DFT results

Cs2MgI3Cl in Immm | PET-MAD-S 1.6 (machine-learned potential) | softest optical mode frequency at q = 0 (negative if unstable) 32.58 cm-1
orthorhombic MoNbS8Ta2 in Pmm2, #25 | HSE06+D3(BJ) | cell volume per atom 17.9 Å3/atom